Computed values

* FeCr2Se4 (space group C2/m), (110) surface, 10.2 Å film: HSE06 total magnetic moment per atom 1.43 Bohr magnetons per atom
* Rb3Mn2Br7 (space group I4/mmm), (100) surface plane, 7.9 Å film: PBEsol (remark: not the ground state) total magnetic moment per atom 0.83 Bohr magnetons per atom
* BaCuMnSe3 (space group Cmcm), (110) surface plane, 7.6 Å film: optB88-vdW total magnetic moment per atom 0.67 Bohr magnetons per atom
* EuPtGe (space group P2_13), (001) surface plane, 12.9 Å film: HSE06 total magnetic moment per atom 2.36 Bohr magnetons per atom
* BaAg2VSe4 (space group I222): PBEsol total magnetic moment per atom 0.13 Bohr magnetons per atom
* Nb6MoCr (space group I4/mmm), (100) surface plane, 6.8 Å film: HSE06 total magnetic moment per atom 0.16 Bohr magnetons per atom
* LiCrSe2 (space group R-3m): r2SCAN total magnetic moment per atom 0.75 Bohr magnetons per atom
* FeCo6Pd2 (space group C2/m): optB88-vdW total magnetic moment per atom 1.49 Bohr magnetons per atom
* MnOF2 (space group P2_1/c): HSE06 total magnetic moment per atom 1.00 Bohr magnetons per atom
* NiV2O6 (space group C2/c), (001) surface plane, 5.3 Å film: HSE06 total magnetic moment per atom 0.22 Bohr magnetons per atom
* Ca2MnI6 (space group P-31m): HSEsol total magnetic moment per atom 0.56 Bohr magnetons per atom
* CoNiCu3Al5 (space group P4mm), (110) surface plane, 8.2 Å film: LDA total magnetic moment per atom 0.00 Bohr magnetons per atom